First-principles data

Within DFT (PBE), MoVC2 (space group P63mc) (at 6 GPa) is found to have a calculated E_g of 0.0 eV. NbO2 (space group I41/a) (biaxial ε_∥ = -0.75%, (001) plane) was studied in MACE-MPA-0 (machine-learned potential), where its V/N equals 12 Å³/atom.